Crystal  Symmetry  Case  Theory  Remark  Result
(001)-oriented monoclinic HfO2 between (001)-oriented Ti3AlC electrodes  -  O atom (bonded to 2 Hf at 2.01 to 2.02 Å and 1 Ti at 2.13 Å; 2.9 Å from the defect's centre; 2.1 Å into the monoclinic HfO2(001) from the electrode's outer plane) at interstitial C (0.5 Å outside the electrode's outer plane) in a stack  LAK ΔSCF on r2SCAN geometries  atoms' shifts narrowly missed their lab check; one small model of the interface; the stack's own moments are left out; the oxide's binding energies are probably too high  Fermi-level-referenced O 1s binding energy (calibrated with one measured line) 530.73 eV
HfZrO4  Pc, monoclinic  substitutional lanthanum on the hafnium site paired with substitutional titanium on the hafnium site, polar orthorhombic phase, Hf and Zr in alternate (001) planes, charge 0, spin 1/2, about C1 symmetry, nucleus: Zr with 7 O at 2.03 to 2.24 Å, 3.21 Å from the atom with the most spin  HSE06  hardly checked against measurements for such a metal; a lower, rearranged state exists; the isotropic part is numerically unsure by about 3 MHz; the isotropic part lacks core polarization  zirconium-91 principal hyperfine coupling (smallest in magnitude) 2.88 MHz; intermediate-magnitude principal value of the ⁹¹Zr hyperfine tensor 3.58 MHz; A(⁹¹Zr) principal value (largest in magnitude) 3.95 MHz